First-principles data

cubic OsSi (osmium monosilicide) (space group Pm-3m), free-standing (100) nanofilm (thickness 0.44 nm), thickness 3 atomic layers, two Si-terminated surfaces, T = 300 K, I ∥ [010], resolved by atomic-sphere weights; r2SCAN; fraction of the ballistic conductance carried by layer 1 from the top (Si) 25.6 %; fraction of the ballistic conductance carried by layer 2 from the top (Os) 48.9 %
cubic Nb3Al (triniobium aluminide) (space group Pm-3n), free-standing (100) nanofilm (thickness 1.24 nm), 9-layer slab, Al/Nb-terminated on both sides, transport along the lower-conductivity in-plane <100> direction at 300 K, projected onto atomic spheres; r2SCAN (remark: magnetic here, unlike the bulk, perhaps spuriously; functionals differ widely on its moments); fraction of the ballistic conductance carried by layer 1 from the top (Al/Nb) 12.5 %; fraction of the ballistic conductance carried by layer 2 from the top (Nb) 6.8 %; fraction of the ballistic conductance carried by layer 3 from the top (Al/Nb) 14.6 %; fraction of the ballistic conductance carried by layer 4 from the top (Nb) 8.0 %; fraction of the ballistic conductance carried by layer 5 from the top (Al/Nb) 16.3 %
orthorhombic ZrSi2 (zirconium disilicide) (space group Cmcm), free-standing (010) nanofilm (thickness 3.22 nm), 21 atomic layers, Si termination top and bottom, bulk-truncated d12(Si–Zr) = 2.14 Å, 300 K, I ∥ [001], site-projected within atomic spheres; r2SCAN; fraction of the ballistic conductance carried by layer 13 from the top (Si) 1.1 %; fraction of the ballistic conductance carried by layer 14 from the top (Si) 1.1 %; fraction of the ballistic conductance carried by layer 15 from the top (Zr) 5.9 %; fraction of the ballistic conductance carried by layer 16 from the top (Si) 2.0 %; fraction of the ballistic conductance carried by layer 17 from the top (Zr) 5.9 %; fraction of the ballistic conductance carried by layer 18 from the top (Si) 1.3 %
trigonal Ta2N (tantalum heminitride) (space group P-3m1), free-standing (01-11) nanofilm (thickness 1.17 nm), 15 atomic layers, Ta termination top and bottom, bulk-truncated d12(Ta–N) = 0.18 Å, 300 K, I ∥ [2-1-10], site-projected within atomic spheres; r2SCAN; fraction of the ballistic conductance carried by layer 1 from the top (Ta) 9.9 %; fraction of the ballistic conductance carried by layer 2 from the top (N) 1.1 %; fraction of the ballistic conductance carried by layer 3 from the top (Ta) 7.5 %; fraction of the ballistic conductance carried by layer 4 from the top (Ta) 11.9 %; fraction of the ballistic conductance carried by layer 5 from the top (N) 1.2 %; fraction of the ballistic conductance carried by layer 6 from the top (Ta) 9.0 %
trigonal Cu2Al3 (space group P-3m1), free-standing (10-10) nanofilm (thickness 0.78 nm), thickness 7 atomic layers, two Al-terminated surfaces, T = 300 K, I ∥ [1-210], resolved by atomic-sphere weights; r2SCAN; fraction of the ballistic conductance carried by layer 1 from the top (Al) 11.3 %; fraction of the ballistic conductance carried by layer 2 from the top (Al/Cu) 20.0 %; fraction of the ballistic conductance carried by layer 3 from the top (Al/Cu) 15.7 %; fraction of the ballistic conductance carried by layer 4 from the top (Al) 5.9 %
tetragonal TiAl (titanium monoaluminide) (space group P4/mmm), freestanding nanowire (growth direction [110], diameter 1.14 nm), four-atom-cell indices, 18 atoms/period as Al9Ti9, 300 K, current along the axis, decomposed by projection onto atom-centred spheres; r2SCAN (remark: magnetic here, unlike the bulk, perhaps spuriously; another spin state competes); proportion of the total ballistic conductance G_bal on atoms with reduced coordination 71.0 %
orthorhombic PtSi (platinum monosilicide) (space group Pnma), free-standing (010) nanofilm (thickness 1.45 nm), decomposed using atomic-sphere projections, conduction along [100] at 300 K, film of 8 atomic planes; r2SCAN; fraction of the ballistic conductance carried by layer 1 from the top (Pt/Si) 16.2 %; fraction of the ballistic conductance carried by layer 2 from the top (Pt/Si) 12.0 %; fraction of the ballistic conductance carried by layer 3 from the top (Pt/Si) 11.3 %; fraction of the ballistic conductance carried by layer 4 from the top (Pt/Si) 10.5 %
orthorhombic Ru2Si (space group Pnma), free-standing (100) nanofilm (thickness 0.7 nm), 16 atomic layers, Ru termination top and bottom, bulk-truncated d12(Ru–Si) = 0.18 Å, 300 K, I ∥ [010], site-projected within atomic spheres; r2SCAN (remark: magnetic here, unlike the bulk, perhaps spuriously; functionals differ widely on its moments); fraction of the ballistic conductance carried by layer 1 from the top (Ru) 10.1 %; fraction of the ballistic conductance carried by layer 2 from the top (Si) 0.9 %; fraction of the ballistic conductance carried by layer 3 from the top (Si) 0.5 %; fraction of the ballistic conductance carried by layer 4 from the top (Ru) 12.6 %; fraction of the ballistic conductance carried by layer 5 from the top (Ru) 7.7 %; fraction of the ballistic conductance carried by layer 6 from the top (Ru) 11.2 %